Within r²SCAN, La8N5 [C2/m] is found to have a plasma frequency of 1.67 eV, a √⟨v_F²⟩ of 1.91 ×10⁵ m/s, a ρλ of 37.6 ×10⁻¹⁶ Ω m², a min. plasma freq. of 1.51 eV, an ωp,max of 1.80 eV and a best-axis ρλ of 31.7 ×10⁻¹⁶ Ω m².
Within r²SCAN+rVV10, Ca4YSe5 [I4/mmm] is found to have a plasma frequency of 2.59 eV, a √⟨v_F²⟩ of 6.26 ×10⁵ m/s, a ρλ of 48.7 ×10⁻¹⁶ Ω m², a min. plasma freq. of 0.87 eV, an ωp,max of 3.11 eV and a best-axis ρλ of 34.3 ×10⁻¹⁶ Ω m².
Within r²SCAN, La3Rh4Sn4 [I-43m] is found to have a plasma frequency of 1.54 eV, a √⟨v_F²⟩ of 2.15 ×10⁵ m/s, a ρλ of 51.8 ×10⁻¹⁶ Ω m² and a degree of transport spin polarisation of 28 %.
ZrPd3Au3 [P63/m] was studied in r²SCAN, where its plasma frequency equals 2.79 eV, its √⟨v_F²⟩ equals 3.60 ×10⁵ m/s, its ρλ equals 24.6 ×10⁻¹⁶ Ω m², its min. plasma freq. equals 2.29 eV, its ωp,max equals 3.58 eV and its best-axis ρλ equals 17.2 ×10⁻¹⁶ Ω m².
Within r²SCAN, HfNb4Sb4 [I4/m] is found to have a plasma frequency of 2.67 eV, a √⟨v_F²⟩ of 3.67 ×10⁵ m/s, a ρλ of 26.9 ×10⁻¹⁶ Ω m², a min. plasma freq. of 2.09 eV, an ωp,max of 3.55 eV and a best-axis ρλ of 16.3 ×10⁻¹⁶ Ω m².
Within r²SCAN, Mg13Ga3 [Amm2] is found to have a plasma frequency of 4.39 eV, a √⟨v_F²⟩ of 6.56 ×10⁵ m/s, a ρλ of 18.1 ×10⁻¹⁶ Ω m², a min. plasma freq. of 4.19 eV, an ωp,max of 4.51 eV and a best-axis ρλ of 17.3 ×10⁻¹⁶ Ω m².
VNi4Ir [C2/m] was studied in r²SCAN, where its plasma frequency equals 3.82 eV, its √⟨v_F²⟩ equals 2.79 ×10⁵ m/s, its ρλ equals 10.1 ×10⁻¹⁶ Ω m², its min. plasma freq. equals 3.71 eV, its ωp,max equals 4.02 eV and its best-axis ρλ equals 9.17 ×10⁻¹⁶ Ω m².
K3BaAc2O6 [C2/m] was studied in r²SCAN, where its plasma frequency equals 0.75 eV, its √⟨v_F²⟩ equals 0.84 ×10⁵ m/s, its ρλ equals 82.7 ×10⁻¹⁶ Ω m², its min. plasma freq. equals 0.39 eV, its ωp,max equals 1.16 eV and its best-axis ρλ equals 37.8 ×10⁻¹⁶ Ω m².